- amorphous-phase InGaZnO<sub>4</sub>, In atom (neighbours O at 2.05, 2.08, 2.13, 2.15 and 2.20 Å; nearest metal Zn at 2.98 Å; 3.14 Å from the defect) at an O vacancy holding one H (charge 0; as H on metal; the missing O was bonded to 1 In, 1 Ga and 2 Zn; nearest metals Zn at 2.0 Å, Zn at 2.0 Å, Ga at 2.5 Å, In at 2.6 Å and Ga at 3.3 Å): DFT-r2SCAN (remark: not checked against measurements; a learned potential made the glass; this method's Ga and In couplings were 30 to 70% too small in two measured radicals; the isotropic part lacks core polarization; this form is never the stable one in HSE06) isotropic ¹¹⁵In HFCC 48.4 MHz, principal value of A(¹¹⁵In) with the smallest magnitude 44.8 MHz, principal value of A(¹¹⁵In) with the second-largest magnitude 45.4 MHz, ¹¹⁵In hyperfine coupling tensor principal component (largest in magnitude) 55.1 MHz
- amorphous indium gallium zinc oxide with an atomic ratio of In:Ga:Zn = 2:3:1, In atom (neighbours O at 2.07, 2.09, 2.09, 2.16 and 2.59 Å; nearest metal Ga at 3.04 Å; 1.97 Å from the defect) at an O vacancy (charge +1; the missing O was bonded to 1 In and 2 Ga; nearest metals Ga at 1.8 Å, In at 2.0 Å, Ga at 2.2 Å, Zn at 3.0 Å and In at 3.2 Å): LAK on r²SCAN geometries (remark: not checked against measurements; a learned potential made the glass; the isotropic part lacks core polarization; this form is never the stable one in HSE06) isotropic ¹¹⁵In HFCC 700 MHz, principal value of A(¹¹⁵In) with the smallest magnitude 651 MHz, principal value of A(¹¹⁵In) with the second-largest magnitude 657 MHz, ¹¹⁵In hyperfine coupling tensor principal component (largest in magnitude) 792 MHz